Calculations on Ge impurity in strained Si(001) under Cl (ε = +3.5%, Δμ_Cl = −0.04 eV) with r²SCAN yield a surface formation energy of 0.419 J/m^2, a threshold chemical potential for clearing of -1.02 eV, a distance to the nearest boundary in the phase diagram of 0.96 eV and a segregation energy (E_segr) of -0.0371 eV.
Calculations on P in Ge(001) in the presence of Br (Δμ = −0.12 eV) with VASP (PBE) yield a surface formation energy of 0.349 J/m^2, a threshold chemical potential for clearing of -0.654 eV, a mean surface stress of -0.240 N/m, a distance to the nearest boundary in the phase diagram of 0.45 eV and a segregation energy (E_segr) of -0.498 eV.
With our DFT code (r²SCAN), we obtain for Si impurity in strained Ge(001) under I (ε = +3.5%, Δμ_I = −0.03 eV) a surface formation energy of 0.301 J/m^2, a threshold chemical potential for clearing of -0.853 eV, a mean surface stress of -0.410 N/m, a distance to the nearest boundary in the phase diagram of 0.73 eV and a segregation energy (E_segr) of -0.117 eV.